revPBE+D3 run on monoclinic B12H10O24Zn in P21/c, #14 finished: theoretical least direct gap = 6.08 eV
r²SCANh run on Li2PbGeS4 in I-42m finished: formation energy = -1.0 eV/atom